## a-InGaZnO$_{4}$ (low density, 4.75 g/cc), O atom (bonded to 1 In and 2 Ga at 1.82 to 2.09 Å) (the higher in coupling of 2 such), defect-free, quenched sample 3
LAK on r2SCAN geometries results
remark: such values missed their lab check; a learned potential made the glass
quadrupole coupling C_Q of ¹⁷O: 4.80 MHz